Simulation summary

At the RPBE ΔSCF on r2SCAN+rVV10 geometries level, a surface Ta atom (bonded to 5 N, and to O of the adsorbate; 0.6 Å below the adsorbate-free surface's top heavy atom) beside intact adsorbed MeOH on structurally distorted (100)-oriented cubic TaN with a bare surface (adsorption density 0.65 nm⁻²) (remark: its lab check passed, but had no case like this; the thin slab distorts; the surface is metastable, as it has a lower form; the slab is probably too thin, so it may be 0.4 eV off; its calibration, in a metal, may not carry over) shows an E_B(Ta 4f7/2) (E_F = 0, calibrated to one experimental line) of 23.80 eV.

At the transition-state theory on rev-vdW-DF2//r2SCAN+rVV10 level, the etch step (*O)SiF3 + SF4(g) → *OSF3 + SiF4(g) (SF4 breaking the last Si-O back bond; once the site has reacted with 2 HF) on α-cristobalite SiO2(101) surface with 4.9 single silanols/nm² (simulation cell of 1.63 nm²) (remark: r2SCAN+rVV10 missed its lab check on barriers) shows a base-10 logarithm of the reaction rate in s⁻¹ per unoccupied site, starting from the gaseous reactant at 1 Torr and 25 °C of -10.3, a base-10 logarithm of the reaction rate in s⁻¹ per unoccupied site, starting from the gaseous reactant at 1 Torr and 250 °C of -6.5, a base-10 logarithm of the reaction rate in s⁻¹ per unoccupied site, starting from the gaseous reactant at 1 Torr and 600 °C of -4.3, a log10 of the rate constant in s⁻¹ for passage from the adsorbed state through the TS at 25 °C of -6.0, a log10 of the rate constant in s⁻¹ for passage from the adsorbed state through the TS at 250 °C of 0.8 and a log10 of the rate constant in s⁻¹ for passage from the adsorbed state through the TS at 600 °C of 4.5.